First-principles data

OFR2 predicts that Cs3RbAu2P2 (Pm) has a mean atomic volume of 32.8 Å³/atom.